tetragonal (P42/nmc) ZrO2:Gd,F with Gd at a cation-site fraction of 12.5% and F at an anion-site fraction of 6.25% (stress-free, one quasi-random Zr28Gd4O60F4 cell) was studied in r2SCAN meta-GGA (remark: not checked against measurements; the tetragonal cell is distorted, and is tetragonal only on average), where its mean optical dielectric constant equals 4.82.
Within r2SCAN + one-dimensional multiphonon theory with HSE06 coupling, the Rh_{Zn} defect in B4 ZnO (net spin 2 μB at charge +1 and 3 μB at charge 0) (remark: one vibration describes it poorly; other routes probably dominate; such values missed their lab check badly, and real capture can be far faster) is found to have a direct non-radiative multiphonon capture cross-section for electrons at 300 K, defect initially in charge state +1 of 1.1e-19 cm².
Within PBE0-D3(BJ), gaseous MoCl5(PMe3) is found to have a molecular dipole of 5.70 D, a highest occupied molecular orbital (HOMO) energy of -7.08 eV, a calculated HOMO-LUMO energy gap of 2.59 eV, a zero-point correction of 320.0 kJ/mol, a standard entropy S° at 298 K of 553 J/(mol K) and a harmonic frequency of the mode with the highest IR intensity of 371 cm⁻¹.
Within HSE06 on r2SCAN geometries, an O atom (bonded to 1 Ga and 2 Zn at 1.82 to 1.97 Å) in a-InGaZnO4 (defect-free, quenched sample 2) (remark: such values missed their lab check; a learned potential made the glass) is found to have a ¹⁷O NMR quadrupolar coupling parameter C_Q of 4.17 MHz.
RhSi growth on the Si-terminated (011) surface of MnP-type RhSi (lattice parameters b < a < c) by thermal ALD with [RhCl(CO)2]2 first and SiH3CH3 second (doses: 10 Pa for 2 s then 100 Pa for 10 s, with 5 s purges) was studied in a mean-field microkinetic model on RPBE//rev-vdW-DF2 (worse than guessing on published processes) (remark: this model missed its lab check; growth from the precursor alone may be false; the model has no sink for the precursor's carbon, so any that stays limits growth; some by-products' volatility is assumed; saturation is unsure, as dense layers rebuild the surface; a dose's limit may be the assumed depth at some temperatures), where its minimum temperature of the ALD window, scanned from 50 to 400 °C equals 225 °C.
The F_{C}-N_{C} associate in 4H-SiC (P6_3mc, no. 186) (in its lowest form at each charge) was studied in HSE06 hybrid DFT (remark: it may have changed its form; not checked against measurements), where its formation energy at -1% strain under [100] uniaxial stress relative to the unstrained crystal, charge state -1, energetically most favourable orientation, Fermi level at the valence band maximum equals -216 meV.
polar orthorhombic ZrO2 (space group Pca2₁) ((001) film at +3% biaxial strain, single domain, axis 1 the long one and 3 along the polarization as counted from fluorite) was studied in DFT-LDA (remark: not checked against measurements), where its stiffness coefficient C11 equals 245 GPa, its stiffness coefficient C22 equals 352 GPa, its stiffness coefficient C33 equals 321 GPa, its stiffness coefficient C23 equals 105 GPa, its stiffness coefficient C13 equals 74 GPa and its stiffness coefficient C12 equals 67 GPa.
nitrogen substituting for oxygen in amorphous indium gallium zinc oxide (In:Ga:Zn = 1:2:1) (at an O site originally bonded to Ga at 1.82 Å, Ga at 1.85 Å, Ga at 2.09 Å) was studied in HSE06 hybrid DFT (remark: a learned potential made the glass; not checked against measurements, and a related check on crystals missed; one site in one model; includes a lasting rearrangement of the glass), where its trap level Et − Ev (-1/+1) equals 2.01 eV.
Within r2SCAN meta-GGA, the asymmetric 35.4° grain boundary (1 -4 1)/(-11 -4 5) (Σ27) in CsCl-type OsAl is found to have a site-to-nucleus distance of the largest interstitial site of 2.33 Å.
Within rev-vdW-DF2, an ordered monolayer of the amine C4H11N (R-NH2 → RNH2*, R = butyl) on (110) face of bare molybdenum (3.58 molecules per nm², 1 per cell) (remark: this kind of calculation missed its lab check; such tilts were far too large) is found to have a tilt angle of the tails relative to the surface normal of 59 °.
scission of SiH2I2* into SiH2I* and I* on the (100) face of the δ phase of Ni2Si terminated by Ni (axes b < a < c) was studied in optB88-vdW//rev-vdW-DF2 (remark: not checked against measurements; an adsorbate has partly split; a pose with a barely broken bond is lower), where its reaction energy with each species adsorbed separately equals -0.88 eV.
An O atom (bonded to 4 Zn; 2.38 Å from the defect) at interstitial H (charge +1; as a hydroxyl; nearest metals Zn at 2.2 Å, Zn at 2.3 Å, In at 2.7 Å, In at 2.8 Å and Zn at 2.9 Å) in amorphous indium zinc oxide with an atomic In:Zn ratio of 1:3 was studied in r2SCAN meta-GGA (remark: such values missed their lab check; a learned potential made the glass), where its ¹⁷O NMR quadrupolar coupling parameter C_Q equals 2.04 MHz and its quadrupolar asymmetry parameter ηQ equals 0.74.